- 4H-silicon carbide (space group P63mc), Ir substitutional on Si (Ir_Si), site 2b, first coordination shell 4 × C, average site–C distance 1.89 Å: r2SCAN nearest-neighbour distance dNN of Ir (neighbour: C), charge 0 2.01 Å, magnitude of the Ir displacement from its lattice site for defect charge 0 0.02 Å, nearest-neighbour distance dNN of Ir (neighbour: C), charge -1 2.03 Å, magnitude of the Ir displacement from its lattice site for defect charge -1 0.03 Å, nearest-neighbour distance dNN of Ir (neighbour: C), charge -2 2.08 Å, magnitude of the Ir displacement from its lattice site for defect charge -2 0.01 Å